r2SCAN+rVV10 predicts that Ac1 Sb1 Te4 Tl2 [P2/m] has an electron DOS effective mass of 0.22 m_e, a conduction band effective density of states Nc at 300 K of 2.6e+18 cm⁻³, an E_CB2 − E_CB1 of 0.16 eV, an effective mass (holes) of 0.29 m_e, a density of states effective mass of holes of 0.28 m_e and an effective DOS Nv (T = 300 K) of 3.6e+18 cm⁻³.